Computed values

Zn2Si2O3(BO3)2 (P-4) / r2SCAN+rVV10 / magnetic moment: 0.00 μB per atom
SrAg2Sn2 (I4/mmm), element: Sr / PET-MAD, harmonic (on a structure that the potential relaxed and DFT didn't) / lowest optical phonon at Γ (negative if imaginary) by a learned potential: 11 cm⁻¹ / highest phonon at Γ without the LO shift by a learned potential: 174 cm⁻¹ / lowest phonon among the waves that double the cell (negative if imaginary) by a learned potential: 12 cm⁻¹ / top of the phonon spectrum by a learned potential: 183 cm⁻¹
MoSeS (P-6m2) / r2SCAN+D4 / volume: 19.4 Å³ per atom
Bi2Se3 (C2/c) / r2SCAN+rVV10 / calculated band gap: 0.62 eV; vs lab value: Bi2Se3 (tetradymite, R-3m): band gap 0.27 eV (298 K)